DFT results

Compound; Symmetry; Case; Theory; Result
Li2HgBr4; I-4; -; PET-OMat-S (machine-learned potential); bulk elastic modulus 11 GPa
AgNb₆Pt; Pm3̄; Au substitutional on Pt (Au_{Pt}), site fraction 1/4; GGA-PBEsol; electronic density of states near the Fermi level (within about 0.4 eV) 1.077 states/eV per atom
Zn3S2Te; P63mc; (10-10) surface, 3.4 Å film; optPBE-vdW; conduction band minimum below the vacuum level 3.89 eV
Ag₃AsS₄; I4̄2m; (100) slab, 14.1 Å thick film; r²SCAN+D3(BJ)-ATM; computed smallest direct gap 1.174 eV
ordered AlAs₀.₇₅Sb₀.₂₅; P3m1; -; GW (G₀W₀@PBEsol); "computed largest energy gap near the Fermi level 1.006 eV; computed gap between the highest occupied and lowest unoccupied levels 1.006 eV"
orthorhombic AlO₃Y; -; Cr substitutional on Al (Cr_{Al}), site fraction 1/8; mBJ; "total magnetization of the cell 3 μB; highest spin magnetic moment among all atomic sites 2.703 μB"
KCaClBr2; Cmcm; -; HISS+SOC; electron band mass 0.38 m0
AlMo₄W; C2/m; -; r²SCAN; "ρ 10.61 g/cm3; mean nearest-neighbor separation 2.689 Å; length of lattice vector a 9.892 Å; b lattice parameter 3.146 Å; c-axis lattice parameter 6.315 Å; β angle of the conventional unit cell 108.8 deg"